Calculated properties

[rev-vdW-DF2] Al(dmap) adsorbed on Al/Cu-terminated θ-CuAl2(101), dmap: 1-dimethylamino-2-propoxide: intra-adsorbate Al–N bond length = 2.11 Å, longest C–N bond in the adsorbed species = 1.49 Å
[binary-encounter-Bethe (BEB) theory on G0W0 levels//ωB97X-D3(BJ)] gaseous Hf(EtCp), name: (ethylcyclopentadienyl)hafnium (remark: not checked against measurements): electron-impact ionization rate constant (Maxwellian EEDF, Te = 2 eV) = 4.4e-15 m³/s, electron-impact ionization rate constant (Maxwellian EEDF, Te = 3 eV) = 1.8e-14 m³/s, electron-impact ionization rate constant (Maxwellian EEDF, Te = 5 eV) = 6.6e-14 m³/s, electron-impact ionization rate constant (Maxwellian EEDF, Te = 10 eV) = 2.3e-13 m³/s